Simulation summary

Formula	Case	Functional	Remark	Result
hexagonal BN	(B_N–C_N) defect complex, at the measured lattice, charge 0, spin 1/2, about C1 symmetry, nucleus: B with 2 N at 1.42 Å and 1 B at 1.60 Å, 1.6 Å from the atom with the most spin	r2SCAN on HSE06 geometries	in a test radical the isotropic part was over 25% off the all-electron value	isotropic component of the boron-11 hyperfine interaction 4.61 MHz; axial part b of the boron-11 hyperfine tensor (where A∥ = a + 2b) 6.28 MHz
4H-SiC	(B_Si–Sc_Si) defect complex, 4H polytype, charge -1, spin 1/2, on the hexagonal site of Si and the quasi-cubic site of Si, about Cs symmetry, nucleus: B with 4 C at 1.69 to 1.82 Å, part of the defect, 1.69 Å from the atom with the most spin	DD-PBE0 on HSE06 geometries	-	isotropic component of the boron-11 hyperfine interaction -20.1 MHz; axial part b of the boron-11 hyperfine tensor (where A∥ = a + 2b) 1.49 MHz; boron-11 quadrupole coupling constant (QCC) -0.43 MHz; Voronoi atomic spin population ρ -0.004 electrons